Compound  Symmetry  System  Theory  Remark  Result
the Σ3 (11 11 -1)/(115)[1-10] asymmetric tilt grain boundary in fcc Ir  -  -  DFT-r2SCAN  not checked against measurements  W_sep (work of separation) 5.38 J/m^2
the gas-phase ion-pair formation e⁻ + RuI2(CO)2 → RuI(CO)2⁺ + I⁻ + e⁻  -  -  CCSD(T)//ωB97X-D3(BJ)  not checked against measurements  thermodynamic energy threshold E_thr at 0 K 7.45 eV
reaction Ti(CH3CH(CH3)O)4(g) + Si2Cl6(g) + H2(g) → TiSi2(s) + 4 CH3C(CH3)O(g) + 6 HCl(g)  -  -  ωB97M-V with measured sublimation enthalpies and rev-vdW-DF2's formation energy of the solid  this method missed its lab check  enthalpy change of the reaction at 298 K 8.70 eV
rhodium aluminide (RhAl)  Pm-3m  freestanding NW (wire axis ∥ [111], D = 1.55 nm), 74 atoms per unit cell, composition Al37Rh37  RPBE on rescaled r²SCAN geometries  a slightly lower magnetic state may exist  density of states at the Fermi level 0.662 states/(eV atom)
gaseous N2H2  -  name: diazene  ωB97M-V//ωB97X-D3(BJ)  -  N 2p character of the vertically ionized orbital 74 %; N 2s character of the vertically ionized orbital 16 %; H 1s character of the vertically ionized orbital 6 %; rms radius of the hole orbital for vertical ionization 1.3 Å
Nd-doped polar orthorhombic ZrO2 (Pca2₁) with Nd on 12.5% of cation sites and charge-compensating vacancies on 3.12% of O sites  -  no applied stress, one SQS realization with cell contents Zr28Nd4O62  r²SCAN+rVV10  the polar phase is strongly distorted  crystal density 6.129 g/cm³; effective frequency of the polar phonons 260 cm-1
α-quartz silica  P3221  N–H complex (N_O–H_i), charge +1, C1 symmetry, local vibrational mode: the only one, mainly a stretch of N-H  DFT-r2SCAN  -  v = 0 → 1 transition wavenumber in this mode's one-dimensional anharmonic potential 3179 cm-1; anharmonic wavenumber of the first overtone 6202 cm-1; anharmonic fundamental wavenumber with deuterium substituted for hydrogen 2353 cm-1; frequency ratio r = ω_H/ωD including anharmonicity 1.351; relative frequency shift due to anharmonicity Δν_anh/ν_harm -4.5 %
gaseous BMe2⁻  -  singlet, anion of: dimethylboron  ωB97X-D3(BJ)  -  B Hirshfeld charge -0.42 e; Hirshfeld fragment charge per coordinated methyl group -0.29 e
otherwise hydrogen-saturated 2×1 silicon (001) surface  -  band of the antisymmetric Si-H stretch of SiH3 bonded to Ge (2 modes per cell) at the reacting site after the step SiH4(g) → SiH3* + H* (at the two atoms of one dimer (bare Ge and bare Ge)), in-plane cell area of 2.4 nm²  r²SCAN+rVV10  the product may have lower forms  ω_harm (intensity-weighted mean) 2218 cm-1; ν_anh (Morse estimate) 2141 cm-1; harmonic frequency with H replaced by D 1603 cm-1
O in place of one Rh atom 5.2 Å below the Rh(110) surface  -  O relaxes off the site  RPBE on rescaled rev-vdW-DF2 geometries  the same calculation in rev-vdW-DF2 missed its lab check on pure metals  O_Rh defect formation energy with chemical potentials from gas-phase H2O minus H2 for O and the elemental solid for Rh 3.74 eV
fluorinated rutile SnO2(110), with 9.3 F per nm²  -  reaction Sn(CH3)* + F* + Al(CH3)3(g) → Sn(CH3)2* + AlF(CH3)2(g) at a top Sn atom (originally bonded to 5 O and 1 F), 1.29 nm² cell  RPBE//r²SCAN+rVV10  not checked against measurements; a state may be metastable; sensitive to the slab's thickness  ΔE_rxn for the ligand-uptake step 0.03 eV
Si-terminated (210) surface of TiSi (indexed with b < c < a) with a layer of adsorbed Ti atoms  -  in-plane cell area 0.97 nm²  rev-vdW-DF2  -  surface work function at 1.0 adsorbates/nm² 3.89 eV; average QTAIM (Bader) charge per adsorbate at 1.0 nm⁻² 0.67 e; surface work function at 16.4 adsorbates/nm² 3.77 eV; average QTAIM (Bader) charge per adsorbate at 16.4 nm⁻² 0.21 e
enol Hacac on the unpassivated molybdenum (110) surface  -  non-dissociative adsorption, θ = 0.89 nm⁻²  vdW-DF2  -  d_min(O_ads-Mo_surf) 2.10 Å
isolated neutral Mg–Ti atom pair  -  spin-polarized (unrestricted), lowest state found  scalar-relativistic r²SCAN  -  ⟨S²⟩(R = 0.45 Å) 0.00; ⟨S²⟩(R = 0.5 Å) 0.00; ⟨S²⟩(R = 0.6 Å) 0.00; ⟨S²⟩(R = 0.7 Å) 0.00; ⟨S²⟩(R = 0.8 Å) 0.00; ⟨S²⟩(R = 0.9 Å) 6.12
gas-phase dissociation MoCp2(NH2)⁺ → MoCp2⁺ + NH2  -  -  ωB97M-V//ωB97X-D3(BJ)  not checked against measurements  D(0 K) 3.01 eV
β-Si3N4(0001) terminated with 6.0 NH2 and 6.0 NH groups per nm²  -  reaction N-SiH2(NEt2)* + NH3 → N-SiH2(NH2)* + HNEt2 (co-reactant's ligand exchange; following N-H* + SiH2(NEt2)2 → N-SiH2(NEt2)* + HNEt2; the grafted Si is bonded to one NH of the surface), A = 1.50 nm² per surface cell  rev-vdW-DF2//r²SCAN+rVV10  not checked against measurements  E_ads before reaction (negative = bound) -0.25 eV; ΔE_rxn from the separated reactants to the separated products 0.12 eV; product-complex energy relative to the separated reactants (products adsorbed, not yet desorbed) -0.19 eV; desorption energy E_des (gaseous product) 0.31 eV
Ni substituting for Mo at the (112)[1-10] symmetric tilt grain boundary in C11b MoSi2  -  1.22 solute atoms per nm²  PBEsol + Landauer transport  the same calculation in r2SCAN missed its lab check on pure metals' clean boundaries; the functionals differ widely on the added resistance; may not be converged; sensitive to the cell, as the crystal has few channels  additional specific resistance due to the solute 0.7 fΩ m²; resistance–area product (RA) 14.4 fΩ m²; R̄ 67.6 %; specific Landauer conductance (per unit area) 0.04682 ×10¹⁵ S/m²
gaseous SeCl(NEtMe)⁺  -  doublet, cation of: chloro(ethylmethylamido)selenium  ωB97X-D3(BJ)  the ion is at best metastable  vibrational zero-point energy 3.068 eV
amorphous In-Ga-Zn-O (In:Ga:Zn = 1:2:1)  -  Ga atom (bonded to 4 O; 3.74 Å from the defect) at interstitial H (charge -1; as a hydroxyl; nearest metals In at 2.6 Å, Ga at 2.6 Å, In at 2.6 Å, Ga at 2.9 Å and Ga at 3.3 Å)  HSE06 on r²SCAN geometries  such values missed their lab check; a learned potential made the glass; metals trap two of the electrons, and in HSE06 such forms are almost never as stable as charge +1; includes a lasting rearrangement of the glass  ⁷¹Ga quadrupole coupling C_Q (eQV_zz/h) 19.4 MHz
amorphous In-Ga-Zn-O (In:Ga:Zn = 1:3:2)  -  O atom (of those within 4 Å) whose 1s level changes most at an O vacancy (charge 0)  LAK with a full core hole on r²SCAN geometries  such values missed their lab check; a learned potential made the glass  defect-induced shift of the O K-edge XANES centroid for the same atom (mean of the 3 sites with 1 In + 2 Ga coordination) -0.23 eV; shift of the centroid of the O K-edge absorption (relative to the same atom without the defect, mean over the 3 sites where it's bonded to 1 In, 2 Ga and 1 Zn) -0.05 eV
HF-dosed hydroxylated m-HfO2(001), 7.6 bridging OH/nm² before dosing and 0.9 HF/nm² adsorbed  -  reaction HF(g) → HF(surface, split or whole), surface area of 1.05 nm² per cell  RPBE//r²SCAN+rVV10  not checked against measurements  mean ΔE_rxn from zero up to this coverage -0.90 eV
the gas-phase dissociative electron attachment e⁻ + IrO2F2 → IrOF2⁻ + O  -  -  r²SCAN-D4//ωB97X-D3(BJ)  not checked against measurements  thermodynamic energy threshold E_thr at 0 K 0.93 eV
2H-aluminum nitride  -  Al vacancy (V_Al), μ_tot(q = -2) = 1 μB, μ_tot(q = -3) = 0 μB, q = -2 in a metastable atomic configuration  DD-r²SCAN  -  (2-/3-) thermodynamic transition level above the valence band edge 3.38 eV; (2-/3-) thermodynamic transition level below the conduction band edge 3.26 eV
decomposition SiClF* → SiF* + Cl* over MnP-structured RhSi (011), Si termination, axes b < a < c  -  -  rev-vdW-DF2  this method missed its lab check  forward activation barrier from the adsorbed reactant 0.35 eV
6L MoS2 (AbA/BcB/AbA/BcB/AbA/BcB)  -  sites labeled bottom to top, uppercase for anions and lowercase for cations  DFT (LDA)  not checked against measurements  average electrostatic potential at the atoms of layer 2 relative to those of layer 1 (layers numbered from the bottom) -66.6 mV; average electrostatic potential at the atoms of layer 3 relative to those of layer 2 (layers numbered from the bottom) 78.2 mV; average electrostatic potential at the atoms of layer 4 relative to those of layer 3 (layers numbered from the bottom) -78.4 mV; average electrostatic potential at the atoms of layer 5 relative to those of layer 4 (layers numbered from the bottom) 79.0 mV; average electrostatic potential at the atoms of layer 6 relative to those of layer 5 (layers numbered from the bottom) -95.0 mV
InGaZnO4 in the amorphous phase  -  In atom (bonded to 6 O; 2.66 Å from the defect) at interstitial H (charge +1; as a hydroxyl; nearest metals Zn at 2.4 Å, Zn at 2.5 Å, Zn at 2.5 Å, In at 2.7 Å and Ga at 2.9 Å)  HSE06 on r²SCAN geometries  such values missed their lab check, which had only other elements; a learned potential made the glass  ¹¹⁵In quadrupole coupling C_Q (eQV_zz/h) -250 MHz
the gas-phase dissociative electron attachment e⁻ + PCl2(OEt) → PCl(OEt) + Cl⁻  -  -  ωB97M-V//ωB97X-D3(BJ)  not checked against measurements  thermodynamic energy threshold E_thr at 0 K 0.05 eV
Lu-doped zinc-blende GaN (41.7% of cations replaced)  -  no applied stress, one SQS realization with cell contents Ga28Lu20N48  DFT-PBEsol  not checked against measurements  energy difference from the wurtzite phase, E − E_wurtzite 69.0 meV per formula unit
TiN(111)–Hf0.5Zr0.5O2–TiN(111) sandwich structure with Hf0.5Zr0.5O2 in the orthorhombic phase  -  model's 3 O atoms bonded to three Ti and one Zr in the orthorhombic Hf0.5Zr0.5O2 in a stack  PBEsol on r²SCAN geometries  atoms' shifts narrowly missed their lab check; one small model of the interface; the stack's own moments are left out; the shift's zero is unsure by a few tenths of an eV  mean initial-state O 1s binding-energy shift (relative to the mean line 3 to 5.5 Å from the metal in the orthorhombic Hf0.5Zr0.5O2) 0.04 eV; lowest initial-state O 1s binding-energy shift (relative to the mean line 3 to 5.5 Å from the metal in the orthorhombic Hf0.5Zr0.5O2) -0.04 eV; highest initial-state O 1s binding-energy shift (relative to the mean line 3 to 5.5 Å from the metal in the orthorhombic Hf0.5Zr0.5O2) 0.10 eV
gaseous Ga(hmds)(C7H13N)H2 (C7H13N has SMILES C1CN2CCC1CC2)  -  from the crystal with space group P21/c, 4 formula units per primitive cell  rev-vdW-DF2  -  dipole moment μ 5.66 D; average Ga–N bond length 2.036 Å
cristobalite-like GeSe2  I-42d  As on Se's site  DD-RSH-CAM  this method missed its lab check  most positive stable charge state 1 e; minimum stable charge q_min -1 e
theta-alumina  -  Hf–Si complex (Hf_Al–Si_Al), Cs-symmetric defect, net charge 0  HSE06 at r²SCAN's lattice  -  ⟨d(Si–O)⟩ over 3 O neighbors of the defect Si 1.712 Å